formula	space group	case	functional	remark	isotropic ²⁹Si hyperfine coupling a [MHz]	axial ²⁹Si hyperfine coupling b (A∥ = a + 2b) [MHz]
diamond cubic Si	Fd-3m	As on Si's site next to Pt on Si's site, charge 0, spin 1/2, about Cs symmetry, nucleus: Si with 4 Si at 2.35 to 2.36 Å, 5.95 Å from the atom with the most spin, mean of 2 alike	DD-PBE0 on HSE06 geometries	the isotropic part lacks core polarization	-31.2	-4.37